Computed values

With HSE06 on r2SCAN geometries, we obtain for bulk ZnO (P63mc) in which zirconium occupies 6.25% of the zinc positions (impurity density 2.6×10²¹ cm⁻³) (periodic dopants in the neutral charge state, lattice vectors of the r2SCAN-relaxed undoped host, spin-orbit effects omitted) (remark: not checked against measurements) a free-electron density normalized to the dopant density (n/N$_{dop}$) of 2 and a computed host bandgap before doping of 2.514 eV.
With TASK on r2SCAN geometries, we obtain for Si (Fd-3m) doped with 1.85 at.% substitutional Sb (9.2×10²⁰ cm⁻³) (periodic dopants in the neutral charge state, lattice vectors of the r2SCAN-relaxed undoped host, spin-orbit effects omitted) (remark: not checked against measurements) a free-electron density normalized to the dopant density (n/N$_{dop}$) of 1.
Calculations on bulk ZnO (P63mc) in which hafnium occupies 2.78% of the zinc positions (impurity density 1.2×10²¹ cm⁻³) (periodic dopants in the neutral charge state, lattice vectors of the r2SCAN-relaxed undoped host, spin-orbit effects omitted) with LAK on r2SCAN geometries (remark: not checked against measurements) yield a free-electron density normalized to the dopant density (n/N$_{dop}$) of 2.
Calculations on GaAs (F-43m) with Se on 1.56% of the As sites (3.4×10²⁰ cm⁻³) (periodic array of neutral dopants, at the undoped r2SCAN lattice, no spin-orbit coupling) with DFT (r2SCAN) (remark: not checked against measurements) yield a free-electron density normalized to the dopant density (n/N$_{dop}$) of 1.
With DFT (r2SCAN), we obtain for H-doped ZnO (P63mc, 2.08% of O sites substituted, 8.8×10²⁰ cm⁻³) (ordered doping, neutral 3m-symmetry centers, lattice parameters constrained to undoped r2SCAN values, excluding spin-orbit coupling) (remark: not checked against measurements; another form is close in energy, and other methods may prefer it) a free-electron density normalized to the dopant density (n/N$_{dop}$) of 1.
With LAK on r2SCAN geometries, we obtain for Ia-3 In$_{2}$O$_{3}$ with 9.5×10²⁰ Ge atoms/cm³ occupying 3.12% of the In positions (ordered neutral dopants, site CN = 6 (O neighbors), undoped-host lattice (r2SCAN), site sym. -3, w/o SOC) (remark: not checked against measurements; another form is close in energy, and other methods may prefer it) a free-electron density normalized to the dopant density (n/N$_{dop}$) of 1.
With TASK on r2SCAN geometries, we obtain for Si (Fd-3m) with As on 0.781% of the Si sites (3.9×10²⁰ cm⁻³) (periodic array of neutral dopants, at the undoped r2SCAN lattice, no spin-orbit coupling) (remark: not checked against measurements) a free-electron density normalized to the dopant density (n/N$_{dop}$) of 1.
Calculations on Si (Fd-3m) doped with 0.781 at.% substitutional Sb (3.9×10²⁰ cm⁻³) (periodic dopants in the neutral charge state, lattice vectors of the r2SCAN-relaxed undoped host, spin-orbit effects omitted) with TASK on r2SCAN geometries (remark: not checked against measurements) yield a free-electron density normalized to the dopant density (n/N$_{dop}$) of 1.
With HSE06 on r2SCAN geometries, we obtain for heavily doped InGaZnO$_{4}$ (R3m) in which 3.1×10²¹ niobium atoms per cm³ replace 25% of the gallium atoms (crystalline, Ga and Zn in distinct layers, ordered neutral dopants, lattice constants fixed at pristine r2SCAN values, dopant site symmetry m, SOC neglected) (remark: not checked against measurements; another form is close in energy, and other methods may prefer it; one dopant per cell can't show mixed charge states) a free-electron density normalized to the dopant density (n/N$_{dop}$) of 1.
Calculations on As-site-doped GaAs (F-43m) with 8.1×10²⁰ Se atoms per cm³ (3.7% of that sublattice) (periodic dopants in the neutral charge state, lattice vectors of the r2SCAN-relaxed undoped host, spin-orbit effects omitted) with DFT (r2SCAN) (remark: not checked against measurements) yield a free-electron density normalized to the dopant density (n/N$_{dop}$) of 1.
Calculations on 4H-SiC (space group P6₃mc) in which Sb replaces 2.78% of the C atoms (1.3×10²¹ cm⁻³) (neutral impurity under periodic boundary conditions, hexagonal-layer site surrounded by 4 Si, site-symmetry group 3m, cell held at the undoped r2SCAN lattice, without spin-orbit coupling) with LAK on r2SCAN geometries (remark: not checked against measurements; another form is close in energy, and other methods may prefer it) yield a free-electron density normalized to the dopant density (n/N$_{dop}$) of 1.
With TASK on r2SCAN geometries, we obtain for In$_{2}$O$_{3}$:Si (Ia-3, 6.25% of In sites, [Si] = 1.9×10²¹ cm⁻³) (ordered neutral dopants, site CN = 6 (O neighbors), undoped-host lattice (r2SCAN), site sym. -3, w/o SOC) (remark: not checked against measurements; another form is close in energy, and other methods may prefer it) a free-electron density normalized to the dopant density (n/N$_{dop}$) of 1.